Computed values

formula & space group & system & theory & result \\
\hline
BaNCOI (0 0 1) & #62 & 17.7 Å thick film & HSE12s & computed Eg^dir 4.984 eV \\
SnZnSe2 & P63mc & - & RS-DDH & computed largest gap near EF 1.195 eV; computed HOMO-LUMO energy gap ΔEHL 1.195 eV \\